rhombohedral Hg5S3Se2 (R3m, rhombohedral) by GGA-PBEsol → density ρ 7.763 g/cc, average nearest-neighbour interatomic distance 2.580 angstrom, cell parameter a 4.234 angstrom, length of lattice vector c 51.97 angstrom, mean distance between the mercury site and the 4 closest atoms 2.596 angstrom
tetragonal KNa2LiO2 (I4mm, tetragonal) by GGA-PBEsol → density ρ 2.105 g/cc, average nearest-neighbour interatomic distance 2.122 angstrom, cell parameter a 4.152 angstrom, length of lattice vector c 11.35 angstrom, mean distance between the lithium site and the 2 closest atoms 1.744 angstrom
tetragonal LiCrF4 (I41/amd, tetragonal) by GGA-PBE → density ρ 3.329 g/cc, average nearest-neighbour interatomic distance 1.884 angstrom, cell parameter a 6.268 angstrom, length of lattice vector c 6.852 angstrom, mean distance between the chromium site and the 4 closest atoms 1.915 angstrom
cubic AuIn5S8 (F-43m, cubic) by GGA-PBEsol → density ρ 5.424 g/cc, average nearest-neighbour interatomic distance 2.505 angstrom, cell parameter a 10.80 angstrom, mean distance between the gold site and the 4 closest atoms 2.444 angstrom